β-gallium oxide, cadmium replacing gallium, charge 0, spin 1/2, on the Ga site with 6 O at a mean 2.00 Å, about C1 symmetry, nucleus: O with 3 Ga at 1.85 to 2.05 Å and 1 Cd at 2.21 Å, 3.07 Å from the atom with the most spin
functional: r²SCAN on HSE06 geometries
remark: in a test radical the isotropic part was over 25% off the all-electron value
¹⁷O isotropic hyperfine coupling constant: -5.57 MHz
uniaxial hyperfine constant b of the oxygen-17 nucleus (A∥ = a + 2b): -8.37 MHz

monoclinic hafnium oxide (P2₁/c), complex formed by lutetium replacing hafnium and titanium replacing hafnium, charge +1, spin 1, about C1 symmetry, nucleus: O with 3 Hf at 2.03 to 2.16 Å, 4.04 Å from the atom with the most spin
functional: r²SCAN on HSE06 geometries
remark: in a test radical the isotropic part was over 25% off the all-electron value
¹⁷O isotropic hyperfine coupling constant: -8.73 MHz
uniaxial hyperfine constant b of the oxygen-17 nucleus (A∥ = a + 2b): -7.13 MHz

zircon-type hafnium silicate, complex formed by lanthanum replacing hafnium and an interstitial hydrogen atom, charge +1, spin 1/2, about C1 symmetry, nucleus: O with 1 Si at 1.65 Å and 1 Hf at 2.08 Å, with the most spin
functional: DD-PBE0 on HSE06 geometries
remark: the defect's images may have set the spin's place
¹⁷O isotropic hyperfine coupling constant: -61.0 MHz
uniaxial hyperfine constant b of the oxygen-17 nucleus (A∥ = a + 2b): -91.3 MHz
¹⁷O NQCC: -9.15 MHz
∫(ρ↑ − ρ↓) dV over the atom's Voronoi cell: 0.555 electrons

HfZrO₄ (HZO) (Pc), complex formed by scandium replacing hafnium and yttrium replacing hafnium, polar orthorhombic phase, Hf and Zr in alternate (001) planes, charge -1, spin 1/2, about C1 symmetry, nucleus: O with 1 Sc at 2.05 Å, 1 Zr at 2.14 Å, 1 O at 2.33 Å and 1 Y at 2.43 Å, with the most spin
functional: PBEsol on HSE06 geometries
remark: this charge is never the stable one
¹⁷O isotropic hyperfine coupling constant: -28.7 MHz
uniaxial hyperfine constant b of the oxygen-17 nucleus (A∥ = a + 2b): -66.8 MHz
¹⁷O NQCC: -7.05 MHz
∫(ρ↑ − ρ↓) dV over the atom's Voronoi cell: 0.447 electrons

alpha-Al2O3 (R-3c), Ge on Al's site next to Zn on Al's site, charge -1, spin 1/2, about C3 symmetry, nucleus: O with 3 Al at 1.82 to 1.93 Å and 1 Ge at 2.07 Å, 2.07 Å from the atom with the most spin, mean of 3 alike
functional: HSE06
remark: this charge is never the stable one
¹⁷O isotropic hyperfine coupling constant: -131 MHz
uniaxial hyperfine constant b of the oxygen-17 nucleus (A∥ = a + 2b): -18.8 MHz
¹⁷O NQCC: 2.42 MHz
quadrupole asymmetry parameter: 0.46
∫(ρ↑ − ρ↓) dV over the atom's Voronoi cell: 0.117 electrons
s-orbital spin population in the atom's PAW sphere: 0.015 electrons

rutile titanium dioxide (P4₂/mnm), complex formed by magnesium replacing titanium and magnesium replacing titanium, charge -1, spin 1/2, about C1 symmetry, nucleus: O with 1 O at 1.32 Å, 2 Mg at 2.03 to 2.25 Å and 1 Ti at 2.56 Å, 1.32 Å from the atom with the most spin
functional: PBEsol on HSE06 geometries
remark: this charge is never the stable one
¹⁷O isotropic hyperfine coupling constant: -19.8 MHz
uniaxial hyperfine constant b of the oxygen-17 nucleus (A∥ = a + 2b): -67.6 MHz
∫(ρ↑ − ρ↓) dV over the atom's Voronoi cell: 0.395 electrons

monoclinic ZrO2 (P21/c), Rh on Zr's site, charge 0, spin 1/2, about C1 symmetry, nucleus: O with 1 Rh at 2.07 Å and 3 Zr at 2.17 to 2.29 Å, 2.07 Å from the atom with the most spin
functional: r²SCAN on HSE06 geometries
remark: in a test radical the isotropic part was over 25% off the all-electron value
¹⁷O isotropic hyperfine coupling constant: -1.33 MHz
uniaxial hyperfine constant b of the oxygen-17 nucleus (A∥ = a + 2b): -3.33 MHz

MgO (Fm-3m), B on Mg's site next to Li on Mg's site, charge +1, spin 1/2, about Cs symmetry, nucleus: O with 6 Mg at 2.08 to 2.14 Å, 2.89 Å from the atom with the most spin, mean of 2 alike
functional: HSE06
remark: HSE06, which gave the structure, may spread the hole too far
¹⁷O isotropic hyperfine coupling constant: -2.84 MHz
uniaxial hyperfine constant b of the oxygen-17 nucleus (A∥ = a + 2b): -6.46 MHz
¹⁷O NQCC: -0.78 MHz
quadrupole asymmetry parameter: 0.55
∫(ρ↑ − ρ↓) dV over the atom's Voronoi cell: 0.036 electrons
s-orbital spin population in the atom's PAW sphere: 0.001 electrons

α-quartz silica, complex formed by boron replacing silicon and sulfur replacing oxygen, charge +2, spin 1/2, about C1 symmetry, nucleus: O with 1 S at 1.58 Å and 1 Si at 1.74 Å, 1.58 Å from the atom with the most spin
functional: PBEsol on HSE06 geometries
¹⁷O isotropic hyperfine coupling constant: -11.1 MHz
uniaxial hyperfine constant b of the oxygen-17 nucleus (A∥ = a + 2b): -33.2 MHz
¹⁷O NQCC: -9.04 MHz
∫(ρ↑ − ρ↓) dV over the atom's Voronoi cell: 0.191 electrons